Pb4SSeTe2 (R3m), Al substituting for Pb (next to 3 Se and 3 Te), 25% Al | LAK | theoretical HOMO-LUMO energy gap ΔEHL: 0.000 eV
VW2Ge2Si4(010) slab (Fmmm), 12.0 Å slab | GGA-PBE | surface energy per unit area: 1.93 J m⁻²